{"formula": "clean amorphous InGaZnO₄ surface", "case": "surface O atom (bonded to 2 Ga, and to Zn of the adsorbate; 0.3 Å below the adsorbate-free surface's top heavy atom) beside intact adsorbed ZnMe2, adsorption density 0.86 nm⁻²", "xc": "PBEsol ΔSCF on r2SCAN+rVV10 geometries", "remark": "its lab check passed, but had no case like this; one small patch, and a learned potential made the glass; at best metastable, as a reacted form is lower", "O 1s binding energy (referenced to the vacuum level of the adsorbate-free surface, calibrated to one measured line) [eV]": 536.60, "O 1s relative binding energy (substrate line set to zero) [eV]": 0.51}
{"formula": "quartz (silicon(IV) oxide)", "sg": "P3₂21", "case": "Ag on the Si site, charge 0, spin 1/2, about C2 symmetry, nucleus: Si with 4 O at 1.60 to 1.62 Å, 3.6 Å from the atom with the most spin, mean of 2 alike", "xc": "DFT-HSE06", "remark": "HSE06, which gave the structure, may spread the hole too far", "net spin within the atom's Voronoi cell [electrons]": 0.001, "Ns↑ − Ns↓ in the atom's PAW sphere [electrons]": 0.001, "site-projected net spin of p character (PAW sphere) [electrons]": 0.002}